Within DFT (r2SCAN), an O atom (bonded to 1 Ga and 3 Zn; 3.93 Å from the defect) at interstitial H (charge +1; as a hydroxyl; nearest metals Zn at 2.4 Å, In at 2.6 Å, In at 2.7 Å, Zn at 2.9 Å and Zn at 3.0 Å) in amorphous InGaZnO4 quenched at 3 K/ps (remark: such values missed their lab check; a learned potential made the glass) is found to have a quadrupole coupling C_Q of ¹⁷O of 1.83 MHz and a field-gradient asymmetry η of 0.65.